Calculated properties

compound, functional, remark, Δ_rH(298 K) [eV]
MoI4(g) → Mo(s) + 2 I2(g), ωB97M(2) with measured sublimation enthalpies, the same calculation in ωB97M-V missed its lab check, 0.75